Simulation summary

r2SCAN+SOC gives Co3MnTi2 (space group P63/mmc) a magnetic anisotropy constant of 1.41 MJ/m³, a magnetic anisotropy energy of 0.17 meV per magnetic atom, a magnetic anisotropy field of 5.5 T, a magnetic hardness parameter of 2.08 and a bound on the energy product of 81 kJ/m³.
r2SCAN+SOC gives antimony trisulfide (space group C2/m) (remark: The undoped crystal's own electrons and holes change the coefficient by 10 μV/K or more up to 10¹⁸ per cm³ at 900 K, and the second set's often at heavier doping and lower temperature too. Those values hang on the gap, and on giving electrons and holes the same relaxation time. r2SCAN usually makes a gap too narrow. HSE06 gives these bands a gap of 1.69 eV) a undoped carriers of each sign (600 K) of 4.7e+14 per cm³.
r²SCAN gives the 197Au Mössbauer spectrum of Y2AuGa3 (space group P3m1) a quadrupole splitting (Au) of 2.65 mm/s, a field gradient Vzz (Au) of 25.0 ×10²¹ V/m² and a field gradient's asymmetry (Au) of 0.00.
HSE06+SOC predicts that electrons in the conduction band of AsBaBiCa2 (space group P4mm) has a highest power factor over relaxation time (300 K) of 5.5 ×10¹⁰ W/(m K² s), a highest power factor over relaxation time (600 K) of 19 ×10¹⁰ W/(m K² s) and a highest power factor over relaxation time (900 K) of 35 ×10¹⁰ W/(m K² s).
r2SCAN+SOC gives Mn2S4Sr (space group Fdd2) an orbital moments (spins along b, Mn) of -0.001 μB and an orbital moments (spins along c, Mn) of 0.004 μB.
HSE06+SOC gives holes in NH4GaF4 (space group I4/mcm) a highest power factor over relaxation time (300 K) of 9.5 ×10¹⁰ W/(m K² s).
HSE06 gives a Ni atom occupying a Ge lattice site in rhombohedral germanium telluride (remark: further charges may be stable) a transition level above valence band (0/-2) of 0.47 eV and a transition level below conduction band (0/-2) of 0.25 eV.
r²SCAN predicts that GaNiS7Sm3 (space group P63) has a Curie Weiss temperature without 4f moments of -98 K.
r²SCAN gives LaPtIn (space group Pnma) a field gradient Vzz (Pt) of 32.7 ×10²¹ V/m² and a field gradient's asymmetry (Pt) of 0.09.
r2SCAN+rVV10 with HSE06 band edges predicts that the R-3m GeSb2Te4(0001)/I41/a CaMoO4(001) interface (remark: this method missed its lab check) has a conduction offset (film less substrate) of -1.09 eV.
HSE06+SOC predicts that free holes in CdHgSe2 (space group P3m1) has a Seebeck coefficient at 300 K (doping 1e+18 per cm³) of 460 μV/K, a Seebeck coefficient at 300 K (doping 1e+19 per cm³) of 274 μV/K, a Seebeck coefficient at 300 K (doping 1e+20 per cm³) of 125 μV/K and a Seebeck coefficient at 300 K (doping 1e+21 per cm³) of 38 μV/K.
r2SCAN+SOC predicts that free holes in GaInO5Zn2 (space group P63/mmc) has a Seebeck coefficient at 900 K (doping 1e+18 per cm³) of 837 μV/K, a Seebeck coefficient at 900 K (doping 1e+19 per cm³) of 639 μV/K, a Seebeck coefficient at 900 K (doping 1e+20 per cm³) of 441 μV/K and a Seebeck coefficient at 900 K (doping 1e+21 per cm³) of 246 μV/K.
r2SCAN+U+rVV10 shifted to the HSE06 gap gives F8Mo2O (space group C2/m) a direct absorption at 589 nm of 41 per μm.
r2SCAN+SOC gives CrMn4V5 (space group P4/mmm) a magnetic anisotropy constant of 0.0001 MJ/m³ and a magnetic anisotropy energy of 0.00 meV per magnetic atom.
r²SCAN predicts that MoNiPt2 (space group Pmmm) has a field gradient's asymmetry (Mo) of 0.66.
r²SCAN gives NiPt2Sn3Y3 (space group P-62m) a field gradient Vzz (Pt) of 28.7 ×10²¹ V/m² and a field gradient's asymmetry (Pt) of 0.00.
r2SCAN+SOC predicts that CrGaV2 (space group P4/mmm) has an orbital moments (spins along c, Cr) of -0.005 μB and an orbital moments (spins along a, Cr) of -0.006 μB.
r²SCAN predicts that the 193Ir Mössbauer spectrum of In4IrY (space group Pmma) has a quadrupole splitting (Ir) of -1.20 mm/s, a field gradient Vzz (Ir) of -7.76 ×10²¹ V/m² and a field gradient's asymmetry (Ir) of 0.03.
r²SCAN predicts that AlHf3N (space group Cmcm) has a lowest plasmon of 16.44 eV and a width of hyperbolic range of 0.00 eV.
r2SCAN+rVV10 shifted to the HSE06 gap predicts that CsMgPuTe3 (space group Cmcm) has a refractive index at long wavelengths of 2.35, a refractive index at 589 nm of 2.67, a birefringence at long wavelengths of 0.195, a birefringence at 589 nm of 0.609 and an onset of direct absorption at 1 per μm of 2.06 eV.
r2SCAN+SOC predicts that FeZn2Zr3 (space group Cmmm) has a magnetic anisotropy constant of 0.0097 MJ/m³ and a magnetic anisotropy energy of 0.0065 meV per magnetic atom.
r2SCAN shifted to the HSE06 gap predicts that IrLi3Mg2O6 (space group C2/m) has a refractive index at 589 nm of 1.05.
r²SCAN gives GaPtRh (space group Pnma) a field gradient Vzz (Pt) of 6.54 ×10²¹ V/m² and a field gradient's asymmetry (Pt) of 0.54.
r²SCAN gives CrFeGeMn (space group I-4m2) a magnetisation of 0.60 T and a spin polarisation at Fermi level of -69 %.